Relaxed structures from a DFT study of interstitial H near the interface of SiO2 on relaxed Si0.25Ge0.75(001)

They can include metastable forms and reference structures, such as a clean host or a free molecule. Learned potentials proposed many of the starting structures, and made any amorphous part.

A periodic cell (Ge70H5O72Si66, charge -1), relaxed in r2SCAN:
213
Lattice="11.2212 0 0 0 11.2212 0 0.0683 0.5976 30.4881" pbc="T T T"
H 2.684 8.466 0.002
O 10.579 5.617 0.132
O 11.103 0.282 0.427
O 3.589 11.161 0.434
Ge 6.7 1.184 0.522
Ge 1.68 7.432 0.51
O 5.397 9.335 0.482
Si 6.611 6.348 0.604
H 3.045 3.094 0.733
Si 4.093 4.159 0.695
Si 0.938 1.476 0.793
Si 9.621 4.551 0.908
Si 10.059 10.327 0.878
Si 6.003 8.355 1.666
Si 2.768 0.41 1.809
Ge 5.704 2.947 1.945
Ge 2.897 5.834 1.912
Ge 0.102 8.628 1.999
Ge 8.336 0.179 2.066
Ge 11.059 3.073 2.092
Ge 8.261 5.858 2.263
Ge 4.372 7.272 3.237
Ge 4.202 1.601 3.345
Ge 7.017 9.834 3.349
Ge 1.605 10.037 3.305
Ge 1.437 4.437 3.362
Ge 9.859 7.256 3.443
Ge 9.729 1.616 3.5
Ge 7.043 4.253 3.548
Ge 0.049 0.147 4.737
Ge 5.587 0.096 4.726
Si 2.837 3.018 4.748
Si 2.954 8.616 4.711
Ge 0.019 5.788 4.817
Ge 5.573 5.75 4.779
Si 8.484 8.633 4.823
Si 8.436 2.961 4.96
Ge 1.447 1.606 6.128
Ge 1.495 7.238 6.113
Ge 7.068 7.177 6.137
Ge 7.005 1.516 6.188
Si 4.186 4.373 6.17
Si 9.848 4.384 6.216
Si 4.231 9.969 6.164
Si 9.866 9.995 6.169
Ge 2.848 0.162 7.544
Ge 5.641 8.596 7.542
Ge 0.034 2.988 7.568
Ge 5.599 2.98 7.556
Ge 2.834 5.786 7.559
Ge 8.455 5.777 7.585
Ge 0.046 8.61 7.552
Ge 8.473 11.366 7.575
Ge 4.213 1.588 9.005
Ge 9.849 1.586 8.999
Ge 7.052 4.348 8.995
Ge 1.446 4.372 8.998
Ge 4.233 7.204 8.982
Ge 9.843 7.21 8.997
Ge 1.459 9.985 9.005
Ge 7.063 9.965 8.992
Si 2.853 3.007 10.395
Si 8.477 2.982 10.387
Ge 5.615 5.764 10.386
Ge 11.222 5.751 10.399
Si 2.866 8.596 10.394
Si 8.445 8.601 10.39
Ge 0.03 11.384 10.42
Ge 5.646 11.386 10.4
Si 9.813 9.971 11.745
Ge 1.472 1.623 11.796
Ge 7.089 1.608 11.789
Si 9.828 4.341 11.781
Si 4.218 4.376 11.772
Ge 1.458 7.165 11.756
Ge 7.039 7.194 11.768
Si 4.248 9.974 11.758
Ge 8.43 5.736 13.146
Ge 11.189 8.553 13.089
Ge 0.03 3.019 13.218
Ge 5.663 3.062 13.163
Ge 2.831 5.726 13.206
Ge 5.598 8.583 13.189
Ge 2.915 11.399 13.152
Ge 8.489 11.376 13.186
Ge 1.399 9.97 14.418
Ge 4.347 1.618 14.584
Ge 9.85 1.612 14.636
Ge 9.843 7.1 14.554
Ge 4.147 7.198 14.633
Ge 7.092 9.93 14.582
Ge 1.456 4.351 14.732
Ge 7.005 4.47 14.685
Si 8.518 8.538 15.933
Si 2.672 8.607 15.916
Si 8.435 3.029 15.99
Ge 0.092 11.359 15.956
Ge 5.764 11.374 16.002
Si 2.893 2.885 16.056
Ge 11.249 5.829 16.137
Ge 5.57 5.932 16.144
Ge 3.776 10.38 17.035
Si 2.049 0.871 17.132
Si 10.32 9.523 17.112
Si 7.224 1.558 17.341
Si 0.845 7.847 17.253
Si 4.275 4.313 17.396
Si 7.067 7.4 17.425
Ge 9.908 4.223 17.492
H 10.926 3.182 17.983
O 8.426 0.91 18.295
O 7.743 6.292 18.399
Si 5.566 2.682 18.545
O 3.309 5.091 18.525
O 6.499 8.566 18.455
H 3.973 10.024 18.506
O 9.907 9.949 18.657
O 1.872 0.817 18.795
O 1.043 7.726 18.905
O 4.376 1.633 18.99
Si 8.894 5.525 19.232
Si 9.021 11.091 19.384
Si 2.938 1.604 19.73
O 0.902 5.247 19.679
Si 2.388 4.64 19.782
O 9.956 6.64 19.772
O 2.277 3.057 19.868
O 6.269 3.174 19.922
Si 0.337 6.738 19.976
Si 6.665 9.165 19.952
O 7.724 10.378 20.054
O 9.983 0.63 20.469
O 8.173 4.859 20.533
O 5.222 9.7 20.495
Si 6.736 4.267 20.998
O 7.145 7.997 20.99
O 5.585 5.402 21.054
O 3.205 1.007 21.192
O 2.987 5.131 21.189
O 3.995 7.508 21.273
O 0.675 7.218 21.476
Si 4.237 5.974 21.725
Si 4.436 8.994 21.735
Si 10.577 11.489 21.945
O 3.141 9.829 22.195
O 10.041 9.988 22.183
O 0.968 11.448 22.178
O 6.899 3.493 22.393
Si 2.576 11.346 22.379
Si 6.941 7.976 22.602
O 5.555 8.789 22.917
O 9.959 1.29 23.025
Si 0.521 6.952 23.061
O 6.879 6.464 23.151
O 11.016 5.537 23.344
O 4.235 5.837 23.335
O 8.17 8.636 23.36
Si 9.664 9.165 23.508
O 10.792 8.057 23.74
O 3.119 0.642 23.813
O 1.953 7.025 23.786
Si 6.613 3.043 23.914
O 5.252 2.19 24.033
O 7.784 2.031 24.372
Si 9.396 1.986 24.371
O 9.928 3.488 24.397
Si 3.213 6.322 24.501
Si 10.162 5.048 24.631
Si 7.17 5.922 24.659
O 6.58 4.413 24.796
O 8.774 5.855 24.805
O 9.597 10.096 24.791
Si 4.117 1.386 24.861
O 2.767 5.034 25.347
O 3.937 7.399 25.456
O 3.238 2.48 25.641
O 9.89 1.227 25.713
O 6.524 6.985 25.707
O 11.012 5.282 25.974
Si 10.229 10.896 26.007
O 4.776 11.596 25.953
O 0.615 10.67 26.083
Si 3.246 3.901 26.391
Si 5.199 7.6 26.457
O 5.25 9.174 26.857
O 4.692 4.258 27.004
Si 4.527 10.59 27.221
O 2.918 10.412 27.346
O 9.586 10.326 27.376
Si 1.433 11.002 27.454
O 1.331 1.374 27.635
O 2.23 3.818 27.618
Si 10.738 5.102 27.555
O 5.011 6.74 27.811
O 9.223 5.568 27.887
O 10.939 3.54 27.984
Si 5.227 5.181 28.229
Si 1.152 2.833 28.286
O 0.593 6.053 28.313
O 6.785 4.789 28.387
Si 10.321 9.764 28.709
O 0.649 10.287 28.677
O 5.041 11.179 28.654
O 10.411 8.162 28.81
Si 8.093 5.473 29.05
Si 0.207 7.087 29.51
O 4.389 4.9 29.561
O 7.656 6.912 29.671
H 7.471 2.343 29.779
O 1.426 2.734 29.853
O 9.504 10.348 29.963
O 8.714 4.511 30.222
Si 5.119 11.362 30.299

A periodic cell (Ge70H5O72Si66, charge -1), relaxed in r2SCAN:
213
Lattice="11.2212 0 0 0 11.2212 0 0.0683 0.5976 30.4881" pbc="T T T"
O 10.623 5.554 0.138
O 5.686 9.187 0.334
O 10.956 0.332 0.365
Si 1.194 1.111 0.397
Ge 6.737 1.16 0.537
Ge 1.702 7.425 0.513
Si 4.818 4.8 0.75
Si 6.738 6.315 0.786
O 3.876 10.862 0.819
Si 9.75 4.381 0.875
Si 10.014 10.331 0.855
Si 5.963 8.33 1.72
Si 2.819 0.339 1.891
Ge 0.041 2.824 1.909
Ge 2.918 5.795 1.901
Ge 5.676 2.902 1.955
Ge 0.111 8.644 1.978
Ge 8.35 0.172 2.113
Ge 8.401 5.639 2.316
Ge 1.425 4.342 3.288
Ge 4.305 7.282 3.274
Ge 4.176 1.607 3.391
Ge 9.873 7.24 3.418
Ge 7.037 9.808 3.363
Ge 1.568 10.036 3.36
Ge 9.796 1.64 3.465
Ge 7.029 4.171 3.604
Ge 5.59 11.298 4.729
Ge 0.023 0.142 4.762
Si 2.828 3.029 4.771
Ge 0.05 5.752 4.763
Ge 5.584 5.75 4.779
Si 2.913 8.613 4.758
Si 8.492 8.592 4.83
Si 8.478 2.915 4.974
Ge 1.447 1.59 6.139
Ge 1.482 7.197 6.124
Ge 7.032 1.477 6.193
Si 4.19 4.371 6.178
Si 9.872 4.371 6.203
Ge 7.074 7.157 6.15
Si 4.228 9.961 6.178
Si 9.864 9.971 6.18
Ge 5.609 2.954 7.545
Ge 5.642 8.583 7.549
Ge 2.849 0.154 7.558
Ge 0.039 2.977 7.575
Ge 2.834 5.769 7.575
Ge 8.471 5.753 7.582
Ge 0.042 8.582 7.558
Ge 8.474 11.33 7.597
Ge 4.217 1.579 9.011
Ge 9.851 1.57 9.001
Ge 7.059 4.326 8.989
Ge 1.447 4.354 9.011
Ge 4.231 7.193 8.988
Ge 9.839 7.192 9.007
Ge 7.057 9.945 9.01
Ge 1.457 9.965 9.007
Si 2.855 2.992 10.405
Si 8.477 2.965 10.39
Ge 5.617 5.746 10.383
Ge 11.222 5.737 10.407
Si 2.864 8.584 10.4
Si 8.442 8.583 10.401
Ge 0.03 11.369 10.423
Ge 5.643 11.375 10.409
Si 9.81 9.96 11.75
Ge 1.471 1.608 11.802
Ge 7.088 1.597 11.796
Si 9.826 4.329 11.785
Si 4.218 4.365 11.776
Ge 1.455 7.155 11.762
Ge 7.035 7.177 11.773
Si 4.244 9.964 11.764
Ge 11.187 8.545 13.094
Ge 11.248 3.008 13.221
Ge 5.661 3.053 13.168
Ge 2.828 5.716 13.21
Ge 8.428 5.726 13.152
Ge 5.595 8.572 13.192
Ge 2.913 11.388 13.159
Ge 8.488 11.366 13.193
Ge 1.393 9.965 14.423
Ge 4.344 1.61 14.589
Ge 9.844 1.607 14.642
Ge 9.838 7.095 14.56
Ge 4.14 7.192 14.636
Ge 7.088 9.922 14.588
Ge 1.449 4.344 14.735
Ge 6.999 4.465 14.687
Si 8.516 8.536 15.942
Si 2.667 8.603 15.919
Si 8.428 3.028 15.994
Ge 0.089 11.357 15.961
Ge 5.761 11.368 16.009
Si 2.887 2.877 16.056
Ge 11.243 5.825 16.143
Ge 5.565 5.929 16.145
Ge 3.77 10.376 17.039
Si 2.045 0.867 17.14
Si 10.315 9.53 17.122
Si 7.216 1.56 17.348
Si 0.837 7.849 17.254
Si 4.264 4.312 17.39
Si 7.056 7.403 17.427
Ge 9.893 4.225 17.5
H 10.906 3.182 17.997
O 8.426 0.927 18.303
O 7.72 6.296 18.411
O 6.487 8.581 18.444
Si 5.554 2.686 18.55
O 3.288 5.099 18.502
H 3.963 10.019 18.509
O 9.912 9.972 18.666
O 1.869 0.815 18.805
O 1.034 7.729 18.905
O 4.37 1.635 19.006
Si 8.875 5.53 19.239
Si 9.02 11.11 19.394
Si 2.928 1.613 19.738
O 0.878 5.247 19.66
Si 2.369 4.649 19.76
O 9.939 6.649 19.767
O 2.264 3.066 19.853
O 6.26 3.189 19.921
Si 6.65 9.188 19.939
Si 0.321 6.739 19.968
O 7.718 10.392 20.049
O 9.964 0.652 20.492
O 8.158 4.868 20.545
O 5.211 9.739 20.477
Si 6.709 4.292 20.994
O 5.566 5.439 21.011
O 7.119 8.017 20.977
O 3.181 1.04 21.213
O 2.97 5.152 21.162
O 3.967 7.543 21.199
O 0.663 7.208 21.469
Si 4.216 6.017 21.672
Si 4.405 9.019 21.696
Si 10.553 11.512 21.973
O 3.105 9.844 22.16
O 10.035 10.002 22.193
O 0.945 11.485 22.206
O 6.828 3.53 22.4
Si 2.554 11.36 22.389
Si 6.906 8.001 22.587
O 5.509 8.801 22.891
Si 0.475 6.927 23.047
O 9.919 1.299 23.061
O 6.855 6.489 23.132
O 10.95 5.515 23.301
O 4.223 5.917 23.282
O 8.124 8.681 23.345
Si 9.634 9.165 23.503
O 10.732 8.024 23.715
O 3.117 0.614 23.829
O 1.895 6.986 23.796
Si 6.555 3.08 23.923
O 5.226 2.18 24.059
Si 9.369 2.001 24.413
O 7.762 2.121 24.385
O 9.981 3.474 24.49
Si 3.201 6.331 24.47
Si 10.127 5.057 24.621
Si 7.107 5.943 24.644
O 6.46 4.457 24.793
O 8.704 5.804 24.785
O 9.594 10.069 24.8
Si 4.102 1.36 24.889
O 2.855 4.997 25.284
O 3.889 7.415 25.445
O 3.212 2.439 25.675
O 6.481 7.032 25.682
O 9.786 1.198 25.75
O 10.973 5.431 25.936
Si 10.176 10.877 26.035
O 4.765 11.58 25.991
O 0.565 10.709 26.13
Si 3.233 3.882 26.381
Si 5.147 7.609 26.452
O 5.149 9.165 26.915
O 4.651 4.171 27.095
Si 4.467 10.607 27.277
O 9.514 10.267 27.38
O 2.854 10.521 27.404
O 2.135 3.893 27.527
Si 10.707 5.222 27.515
Si 1.353 11.08 27.517
O 1.169 1.454 27.647
O 4.989 6.695 27.775
O 10.849 3.649 27.904
O 9.208 5.713 27.9
Si 1.056 2.946 28.244
Si 5.253 5.155 28.227
O 6.825 4.778 28.32
O 0.593 6.129 28.279
Si 10.245 9.748 28.733
O 0.559 10.294 28.691
O 5.002 11.169 28.717
O 10.36 8.154 28.905
Si 8.098 5.461 29.053
Si 0.207 7.088 29.537
O 4.553 4.963 29.669
H 7.53 2.332 29.815
O 1.332 2.986 29.82
O 7.534 6.828 29.758
H 1.993 0.74 29.966
O 9.399 10.322 29.978
O 8.75 4.48 30.182
Si 5.241 11.26 30.355
H 2.769 9.052 30.471

A periodic cell (Ge70H5O72Si66, charge -1), relaxed in r2SCAN:
213
Lattice="11.2212 0 0 0 11.2212 0 0.0683 0.5976 30.4881" pbc="T T T"
O 10.518 5.629 0.054
O 11.115 0.291 0.384
H 1.937 4.461 0.4
Ge 6.671 1.159 0.531
Ge 1.643 7.463 0.464
O 5.34 9.279 0.487
O 3.565 11.13 0.46
Si 4.846 4.798 0.676
Si 6.689 6.386 0.71
Si 0.954 1.462 0.819
Si 9.647 4.512 0.863
Si 10.066 10.347 0.864
Ge 2.646 5.45 1.414
Si 2.752 0.377 1.842
Si 5.81 8.324 1.755
Ge 5.686 2.942 1.952
Ge 0.106 8.642 1.994
Ge 8.324 0.161 2.061
Ge 11.045 3.041 2.099
Ge 8.313 5.742 2.312
Ge 4.133 7.123 3.181
Ge 4.171 1.613 3.34
Ge 1.447 4.408 3.337
Ge 7.013 9.788 3.321
Ge 1.6 10.019 3.345
Ge 9.857 7.262 3.43
Ge 9.704 1.601 3.501
Ge 7.017 4.206 3.61
Ge 0.041 0.149 4.743
Ge 5.54 5.786 4.745
Si 2.97 8.603 4.729
Ge 5.58 11.299 4.694
Si 2.828 3.022 4.764
Ge 0.043 5.792 4.789
Si 8.467 8.61 4.826
Si 8.449 2.946 4.99
Ge 1.443 1.603 6.138
Ge 1.492 7.247 6.115
Ge 7.055 7.154 6.134
Ge 6.999 1.491 6.184
Si 4.196 4.38 6.161
Si 9.871 4.386 6.21
Si 4.22 9.975 6.167
Si 9.857 9.985 6.163
Ge 5.595 2.97 7.548
Ge 5.639 8.595 7.533
Ge 2.854 0.17 7.553
Ge 0.038 2.989 7.575
Ge 2.827 5.78 7.553
Ge 8.465 5.772 7.58
Ge 0.037 8.603 7.554
Ge 8.465 11.349 7.577
Ge 4.211 1.594 9.016
Ge 9.845 1.579 8.993
Ge 7.059 4.337 8.985
Ge 1.45 4.37 9.005
Ge 4.228 7.201 8.973
Ge 9.84 7.205 9.004
Ge 1.458 9.982 9
Ge 7.057 9.953 8.996
Si 2.854 3.01 10.406
Si 8.476 2.974 10.385
Ge 11.224 5.748 10.404
Ge 5.615 5.757 10.374
Si 2.863 8.591 10.391
Si 8.442 8.595 10.395
Ge 0.029 11.38 10.416
Ge 5.644 11.383 10.402
Si 9.813 9.968 11.745
Ge 1.47 1.619 11.796
Ge 7.089 1.602 11.791
Si 9.828 4.335 11.779
Si 4.22 4.378 11.775
Ge 1.46 7.162 11.759
Ge 7.035 7.185 11.766
Si 4.245 9.969 11.757
Ge 8.428 5.729 13.145
Ge 11.189 8.55 13.09
Ge 0.029 3.015 13.22
Ge 5.663 3.059 13.164
Ge 2.834 5.726 13.212
Ge 5.595 8.577 13.188
Ge 2.912 11.394 13.152
Ge 8.491 11.372 13.189
Ge 1.398 9.965 14.421
Ge 4.346 1.614 14.583
Ge 9.85 1.608 14.639
Ge 9.842 7.093 14.553
Ge 4.148 7.196 14.641
Ge 7.092 9.923 14.582
Ge 1.456 4.347 14.733
Ge 7.005 4.466 14.687
Si 8.518 8.53 15.934
Si 2.672 8.604 15.922
Si 8.437 3.026 15.993
Ge 0.093 11.355 15.96
Ge 5.764 11.37 16.001
Si 2.892 2.879 16.056
Ge 11.249 5.824 16.139
Ge 5.572 5.929 16.15
Ge 3.777 10.377 17.04
Si 2.05 0.867 17.136
Si 10.321 9.515 17.109
Si 7.224 1.553 17.34
Si 0.845 7.841 17.258
Si 4.274 4.308 17.394
Si 7.071 7.393 17.434
Ge 9.91 4.218 17.497
H 10.93 3.178 17.987
O 8.428 0.903 18.291
O 7.744 6.284 18.412
Si 5.566 2.679 18.544
O 3.308 5.083 18.526
O 6.507 8.561 18.465
H 3.975 10.019 18.511
O 9.901 9.935 18.654
O 1.874 0.815 18.8
O 1.04 7.72 18.911
O 4.378 1.63 18.996
Si 8.896 5.516 19.241
Si 9.025 11.086 19.378
Si 2.94 1.599 19.734
O 0.905 5.242 19.691
Si 2.391 4.635 19.786
O 9.957 6.631 19.783
O 2.278 3.051 19.878
O 6.265 3.181 19.92
Si 0.337 6.733 19.985
Si 6.675 9.164 19.961
O 7.729 10.383 20.059
O 9.997 0.623 20.455
O 8.177 4.847 20.543
O 5.232 9.695 20.508
Si 6.732 4.269 20.999
O 5.594 5.42 21.048
O 7.165 8.002 21.002
O 3.206 1 21.196
O 2.996 5.126 21.191
O 3.991 7.509 21.282
O 0.672 7.214 21.487
Si 4.243 5.975 21.725
Si 4.444 8.989 21.746
Si 10.581 11.481 21.935
O 3.15 9.825 22.208
O 10.042 9.981 22.174
O 0.97 11.441 22.186
O 6.859 3.495 22.398
Si 2.579 11.34 22.385
Si 6.959 7.975 22.612
O 5.565 8.776 22.927
O 9.947 1.284 23.005
Si 0.525 6.957 23.073
O 6.913 6.459 23.158
O 4.248 5.827 23.336
O 11.018 5.549 23.372
O 8.18 8.642 23.38
Si 9.676 9.175 23.513
O 3.122 0.638 23.818
O 1.962 7.012 23.79
O 10.81 8.074 23.754
Si 6.597 3.05 23.923
O 5.22 2.229 24.079
O 7.751 2.002 24.344
Si 9.364 1.991 24.334
O 9.848 3.509 24.319
Si 3.223 6.31 24.5
Si 10.154 5.038 24.643
Si 7.195 5.932 24.673
O 6.616 4.419 24.809
O 9.618 10.128 24.782
Si 4.098 1.384 24.883
O 8.797 5.89 24.857
O 2.791 5.021 25.356
O 3.938 7.399 25.448
O 9.879 1.274 25.69
O 3.187 2.45 25.67
O 6.529 7.004 25.7
O 11.021 5.157 25.991
Si 10.226 10.947 25.998
O 4.768 11.59 25.969
O 0.612 10.738 26.09
Si 3.241 3.88 26.402
Si 5.195 7.595 26.451
O 5.224 9.16 26.881
O 4.706 4.184 27.002
Si 4.51 10.586 27.237
O 2.899 10.43 27.36
O 9.565 10.392 27.364
Si 1.419 11.034 27.475
Si 10.783 5.111 27.586
O 1.322 1.401 27.699
O 2.248 3.844 27.65
O 5.016 6.689 27.78
O 9.283 5.622 27.921
O 10.987 3.589 28.142
O 6.889 4.783 28.206
Si 5.311 5.132 28.163
O 0.621 6.139 28.26
Si 1.204 2.858 28.372
Si 10.287 9.792 28.689
O 0.622 10.286 28.668
O 5.026 11.159 28.675
O 10.33 8.188 28.763
Si 8.111 5.453 29.022
Si 0.165 7.143 29.465
O 4.668 4.853 29.607
O 7.539 6.833 29.701
H 7.419 2.305 29.767
O 1.575 2.722 29.921
O 9.486 10.364 29.96
O 8.687 4.484 30.207
Si 5.09 11.325 30.323
H 2.731 9.086 30.463

A periodic cell (Ge70H5O72Si66, charge -1), relaxed in r2SCAN:
213
Lattice="11.2212 0 0 0 11.2212 0 0.0683 0.5976 30.4881" pbc="T T T"
O 10.55 5.527 0.118
O 11.169 0.314 0.385
Ge 6.646 1.164 0.507
Ge 1.62 7.417 0.473
O 5.384 9.286 0.462
O 3.559 11.072 0.495
Si 4.782 4.815 0.692
Si 6.692 6.349 0.701
Si 0.973 1.515 0.834
Si 10.088 10.393 0.817
Si 9.622 4.452 0.902
Si 5.891 8.345 1.702
Si 2.738 0.369 1.845
Ge 2.882 5.809 1.847
Ge 5.645 2.932 1.924
Ge 8.335 0.189 2.026
Ge 0.079 8.647 1.963
Ge 11.028 3.018 2.151
Ge 8.304 5.734 2.325
Ge 4.163 1.594 3.338
Ge 1.447 4.401 3.332
Ge 4.285 7.248 3.269
Ge 7.047 9.809 3.314
Ge 1.563 10.015 3.329
Ge 9.848 7.265 3.419
Ge 9.683 1.584 3.544
Ge 6.995 4.183 3.586
Si 2.906 8.608 4.743
Ge 5.585 11.296 4.687
Ge 0.02 0.124 4.757
Si 2.82 3.002 4.76
Ge 5.552 5.737 4.786
Ge 0.023 5.781 4.776
Si 8.469 8.605 4.827
Si 8.412 2.935 5.003
Ge 1.424 1.59 6.134
Ge 1.465 7.214 6.128
Ge 7.048 7.16 6.139
Ge 6.981 1.477 6.201
Si 4.165 4.356 6.179
Si 9.849 4.377 6.203
Si 4.222 9.963 6.153
Si 9.844 9.97 6.181
Ge 2.838 0.151 7.543
Ge 5.625 8.587 7.54
Ge 0.019 2.979 7.571
Ge 5.575 2.952 7.56
Ge 2.811 5.765 7.569
Ge 8.449 5.761 7.577
Ge 0.022 8.587 7.565
Ge 8.454 11.338 7.588
Ge 4.192 1.571 9.016
Ge 9.834 1.57 8.997
Ge 7.043 4.327 8.985
Ge 1.429 4.353 9.009
Ge 4.216 7.19 8.978
Ge 9.823 7.19 9.008
Ge 7.044 9.944 9.004
Ge 1.448 9.968 9.002
Si 2.835 2.989 10.405
Si 8.463 2.965 10.386
Ge 5.604 5.747 10.379
Ge 11.207 5.734 10.407
Si 2.852 8.581 10.394
Si 8.428 8.583 10.398
Ge 5.63 11.371 10.407
Ge 11.24 11.37 10.417
Si 9.802 9.957 11.744
Ge 1.457 1.605 11.803
Ge 7.077 1.594 11.791
Si 9.814 4.324 11.783
Si 4.207 4.362 11.771
Ge 1.445 7.152 11.758
Ge 7.024 7.175 11.772
Si 4.234 9.957 11.761
Ge 8.419 5.721 13.149
Ge 11.179 8.541 13.091
Ge 11.237 3.004 13.221
Ge 5.652 3.05 13.164
Ge 2.821 5.713 13.206
Ge 5.585 8.569 13.193
Ge 2.904 11.382 13.156
Ge 8.479 11.362 13.188
Ge 1.39 9.954 14.423
Ge 4.34 1.601 14.584
Ge 9.838 1.597 14.638
Ge 9.835 7.085 14.556
Ge 4.135 7.185 14.636
Ge 7.083 9.916 14.586
Ge 1.445 4.338 14.731
Ge 6.994 4.459 14.685
Si 8.513 8.525 15.935
Si 2.662 8.592 15.924
Si 2.884 2.87 16.047
Si 8.426 3.02 15.986
Ge 0.086 11.347 15.956
Ge 5.759 11.365 16.009
Ge 11.242 5.816 16.14
Ge 5.563 5.924 16.143
Ge 3.769 10.367 17.038
Si 2.042 0.861 17.134
Si 10.318 9.511 17.112
Si 7.222 1.554 17.347
Si 0.838 7.831 17.269
Si 4.264 4.302 17.381
Si 7.06 7.393 17.431
Ge 9.9 4.208 17.489
H 10.919 3.163 17.97
O 8.44 0.911 18.281
O 7.728 6.27 18.392
Si 5.553 2.676 18.546
O 3.287 5.091 18.487
O 6.506 8.569 18.453
H 3.968 10.009 18.507
O 9.913 9.948 18.651
O 1.865 0.813 18.795
O 1.028 7.709 18.919
O 4.369 1.615 18.97
Si 8.88 5.506 19.228
Si 9.037 11.098 19.38
Si 2.937 1.599 19.727
O 0.89 5.228 19.665
O 2.288 3.058 19.849
Si 2.385 4.641 19.761
O 9.942 6.623 19.753
O 6.226 3.189 19.925
Si 0.319 6.713 19.986
Si 6.678 9.178 19.951
O 7.737 10.391 20.041
O 9.999 0.637 20.457
O 8.168 4.826 20.522
O 5.246 9.742 20.489
Si 6.709 4.29 20.991
O 5.604 5.474 20.983
O 7.16 8.009 20.979
O 3.008 5.149 21.149
O 3.97 7.556 21.142
O 3.207 1.018 21.191
O 0.635 7.156 21.496
Si 4.245 6.041 21.639
Si 4.428 9.008 21.695
Si 10.577 11.491 21.944
O 3.141 9.843 22.174
O 10.065 9.978 22.159
O 0.968 11.473 22.178
O 6.807 3.535 22.396
Si 2.575 11.358 22.383
Si 6.95 7.98 22.594
O 5.527 8.738 22.883
O 9.921 1.273 23.015
O 6.973 6.466 23.142
Si 0.505 6.932 23.095
O 4.289 5.981 23.244
O 8.139 8.717 23.347
O 11.048 5.518 23.456
Si 9.659 9.181 23.496
O 10.751 8.039 23.729
O 3.122 0.644 23.812
O 1.961 7.065 23.764
Si 6.566 3.076 23.925
O 5.179 2.275 24.084
O 7.707 2.003 24.318
Si 9.322 1.979 24.345
O 9.795 3.498 24.316
Si 3.246 6.355 24.432
Si 10.154 5.003 24.713
Si 7.213 5.951 24.672
O 6.607 4.446 24.809
O 9.632 10.121 24.768
Si 4.072 1.412 24.893
O 8.807 5.892 24.897
O 2.875 4.984 25.153
O 3.926 7.397 25.453
O 9.808 1.247 25.701
O 3.146 2.453 25.682
O 6.524 7.039 25.67
Si 10.22 10.933 26.003
O 4.765 11.614 25.96
O 10.991 5.048 26.066
O 0.604 10.743 26.094
Si 3.176 3.929 26.339
Si 5.193 7.62 26.438
O 5.191 9.187 26.864
O 4.618 4.239 27.019
Si 4.483 10.618 27.226
O 9.563 10.301 27.346
O 2.012 4.074 27.406
O 2.881 10.499 27.38
Si 1.37 11.043 27.512
Si 10.865 4.944 27.684
O 5.057 6.728 27.782
O 1.047 1.339 27.85
O 9.308 5.442 28.003
Si 5.245 5.159 28.179
O 11.148 3.521 28.349
O 6.806 4.729 28.301
O 0.576 6.167 28.268
Si 1.569 2.812 28.43
H 3.032 2.319 28.45
O 0.632 10.121 28.642
Si 10.272 9.744 28.692
O 5.04 11.149 28.672
O 10.23 8.152 28.938
Si 8.098 5.354 29.051
Si 0.109 7.08 29.503
O 4.53 4.974 29.623
O 7.55 6.768 29.72
H 7.401 2.304 29.75
O 9.49 10.438 29.924
O 1.596 2.967 30.094
O 8.619 4.424 30.302
Si 5.073 11.33 30.3
H 2.708 9.036 30.46
